DFT results

## cubic Cu (space group Fm-3m), randomly distributed substitutional Pt on Cu sites, 2.9 per 100 lattice sites
PBEsol results
d_min(Pt–Pt): 2.66 Å
minimum Pt–Cu nearest-neighbor distance: 2.52 Å
d_min(Cu–Cu): 2.45 Å